LiPtSnY (space group #216)
functional: AM05
volume per atom: 18 Å³ per atom

Au2Cu3 (space group #166)
functional: PBEsol
formation enthalpy: 0.1 eV/atom